Calculated properties

According to DFT-LDA, NbW3Co2Ni2Ge4 (space group Pm, #6) has an electronic DOS in a window of about ±0.4 eV centered on the Fermi energy of 0.641 states/eV per atom. According to DFT (PBEsol), the point defect Bi_Mg in MgV2O4 (space group I41/amd, #141) (site fraction 1/4) (remark: not the ground state) has an electronic DOS in a window of about ±0.4 eV centered on the Fermi energy of 0.572 states/eV per atom, a spin polarisation near the Fermi level of 74.42 %, a total magnetization of the cell of 16.61 μB and a largest atomic spin magnetic moment of 1.704 μB.